Calculated properties

We ran HSE06 on Ca on Ga's site next to Mn on Ga's site in wurtzite GaN in P63mc (charge 0, spin 3/2, about Cs symmetry, nucleus: Ga with 4 N at 1.94 to 1.97 Å, 3.14 Å from the atom with the most spin, mean of 2 alike) and found that its ⁶⁹Ga quadrupole coupling constant is 7.52 MHz, its quadrupole asymmetry parameter is 0.62, its net spin within the atom's Voronoi cell is 0.006 electrons, its atomic s spin population ρ_s (PAW sphere) is 0.002 electrons, its local p-channel spin population (PAW-sphere projection) is 0.003 electrons and its atomic d spin population ρ_d (PAW sphere) is 0.001 electrons.